At the PET-OMat-S+D3(BJ) (machine-learned potential) level, a sheet of β-InSe (P63/mmc) (2 layers) shows a cleaving energy of 0.3 J m-2.